Nb3Zn (space group Pm-3n), neutral Zn-on-Nb antisite defect (Zn_Nb), periodic cell with 32 atoms by DFT-PBEsol => D(E) averaged from about 0.4 eV below to about 0.4 eV above EF 1.105 states/eV per atom
Ga2Al3O8 (space group C2/m), N substituting for O (site 1 of 3), 1 in 16 by mBEEF => D(E) averaged from about 0.4 eV below to about 0.4 eV above EF 0.459 states/eV per atom
Mn2CoGe (space group P4/mmm) by DFT-PBEsol => D(E) averaged from about 0.4 eV below to about 0.4 eV above EF 0.915 states/eV per atom, spin polarization near the Fermi level -7.12 %, maximum local spin moment 2.211 μB
MnCo7 (space group Fm-3m) by DFT-PBEsol => D(E) averaged from about 0.4 eV below to about 0.4 eV above EF 1.444 states/eV per atom, spin polarization near the Fermi level -14.04 %, maximum local spin moment 1.922 μB
ZnMoN2 (space group P63mc) by DFT-PBEsol => D(E) averaged from about 0.4 eV below to about 0.4 eV above EF 0.054 states/eV per atom
HfZrBiSb (space group P-3m1), Ge incorporated on the Sb sublattice (Ge_Sb) (next to 6 Zr), 1 of 8 replaced by DFT (r2SCAN) => D(E) averaged from about 0.4 eV below to about 0.4 eV above EF 0.388 states/eV per atom
Zr2TiPt9 (space group P-3m1) by DFT (r2SCAN) => D(E) averaged from about 0.4 eV below to about 0.4 eV above EF 0.429 states/eV per atom, mixing enthalpy with respect to Pm-3m TiPt3 and Pm-3m ZrPt3 8.023 meV/atom
Ag5Al7 (space group Pm), neutral Al vacancy (V_Al) (site 1 of 5), periodic cell with 24 atoms by r2SCAN+SOC => D(E) averaged from about 0.4 eV below to about 0.4 eV above EF 0.297 states/eV per atom
K3Ag2F7 (space group Ccce) by DFT (r2SCAN) => D(E) averaged from about 0.4 eV below to about 0.4 eV above EF 0.256 states/eV per atom
UAsSb (space group P4/nmm), La incorporated on the U sublattice (La_U), 1 of 8 replaced by DFT (LDA) => D(E) averaged from about 0.4 eV below to about 0.4 eV above EF 1.829 states/eV per atom, spin polarization near the Fermi level 9.88 %, M_tot per cell 1.826 μB, maximum local spin moment 1.598 μB
NbTi2Mo2S10 (space group Cm) by DFT (LDA) => D(E) averaged from about 0.4 eV below to about 0.4 eV above EF 0.542 states/eV per atom
Sn5Si2Ge7 (space group R3m), neutral Ge vacancy (V_Ge) (site 2 of 7), periodic cell with 42 atoms by DFT-PBEsol (remark: doubtful: a label or description may not fit the structure that was computed) => D(E) averaged from about 0.4 eV below to about 0.4 eV above EF 0.209 states/eV per atom